compound, system, functional, remark, result
H interstitial near the amorphous Al2O3/amorphous SiO2 interface, "2.6 Å inside a-Al2O3 from interface 1, coordinated by 1 O (q = +1) or 2 Al (q = -1), EF = EV of a-Al2O3, H2 molecule reference", DFT-HSE06, "one site in one model; includes a wider rearrangement of the stack; the H stays a proton, with its electrons on the stack's own atoms; not checked against measurements", formation energy for a defect charge of 0 1.72 eV
CH3O adsorbed on Ir(111) precovered with 7.8 CO per nm², 1.03 nm² cell, optB88-vdW//rev-vdW-DF2, "the same calculation in rev-vdW-DF2 missed its lab check on clean surfaces; the layer rearranges into a higher form than its reference, and a lower one may exist", "energy of formation from CH4(g), H2O(g) and H2(g) 1.24 eV; change in adsorbate binding energy from the clean surface (positive = weakened, negative = strengthened) 0.17 eV"